First-principles data

When the initial uptake of dicarbonyl(methylcyclopentadienyl)(nitrosyl)molybdenum after the inhibitor acetylacetone (enol) (100 Pa; a full layer wherever it stays) on bare Mo(110) as against amorphous SiO<sub>2</sub> with 4.1 × 10¹⁴ OH/cm² (precursor at 10 Pa) is calculated with transition-state theory on optB88-vdW//r²SCAN+rVV10 (no better than guessing on published processes) (remark: r2SCAN+rVV10 missed its lab check on sticking probabilities; first steps on ideal surfaces, not a film's selectivity; one patch of a glass that a learned potential made; the limits are for a further step that takes 1 s or no time; the slab has a lower form; this approach missed its lab check on selectivity; uptake on Mo(110) is rough), the lower bound on the base-10 logarithm of the uptake rate on Mo(110) relative to SiO<sub>2</sub> at 150 °C is -28.1 and the upper bound on log10 of the uptake-rate ratio, Mo(110) to SiO<sub>2</sub>, at 150 °C is -17.1.